DFT results

[r²SCAN+rVV10] hexagonal Sm₆Ni₂₀As₁₃ (P-6, No. 174): K0 = 151 GPa